First-principles data

Task: estimate the rev-vdW-DF2 result for the reaction (CH3)2NNH2* → CH3N(CH2)NH2* + H* on Ru(0001) precovered with 0.6 cymene per nm² (1.59 nm² cell, cymene: p-cymene) (remark: this method missed its lab check on clean surfaces' barriers; the clean surface's cell may differ in width).
Answer: energy of the transition state less that on the clean surface, both relative to the gas 0.35 eV

Task: estimate the optB88-vdW//rev-vdW-DF2 result for the surface reaction MoO2Br2_ads → MoO2Br_ads + Br_ads on Mo(321) with 10.8 × 10¹⁴ cm⁻² of preadsorbed O (1.11 nm² of surface per periodic cell) (remark: the same calculation in rev-vdW-DF2 missed its lab check on clean surfaces' barriers; the layer rearranges into a higher form than its reference, and a lower one may exist; the clean surface's value is doubtful).
Answer: energy of the transition state less that on the clean surface, both relative to the gas 3.36 eV

Task: estimate the RPBE//rev-vdW-DF2 result for the dissociation of adsorbed IrCl3 into adsorbed IrCl2 and Cl on B-precovered Ir(111) (21.3 B atoms per nm²) (1.03 nm² cell) (remark: the barrier may be too high, as the path starts above the reactants' lowest state; the saddle has no imaginary mode on a rigid slab; the surface itself rearranges; the search may have missed a lower arrangement of the layer; the clean surface's value is doubtful).
Answer: energy of the transition state less that on the clean surface, both relative to the gas -0.90 eV

Task: estimate the rev-vdW-DF2 result for Rh(acac)(CO)2* → Rh(acac)(CO)* + CO* on Rh(211) with 5.6 Al per nm² preadsorbed (1.78 nm² cell, acac: acetylacetonate) (remark: this method missed its lab check on clean surfaces' barriers; the clean surface's value is doubtful; it binds differently on the clean surface).
Answer: energy of the transition state less that on the clean surface, both relative to the gas -1.31 eV